With GGA-PBE, we obtain for Rb3BiSbCl9 (space group P3m1) a volume of 35 A^3/atom.

With GGA-PBEsol, we obtain for Si₇Ge (space group P4̄3m) (+2.4% biaxial strain in the (001) plane) a volume of 21 A^3/atom.

Calculations on HfAs (space group Fm3̄m) with GGA-PBEsol yield a volume of 19 A^3/atom.

Calculations on Hf₃Si₃N₈ (space group R3) with r²SCAN yield a volume of 12 A^3/atom.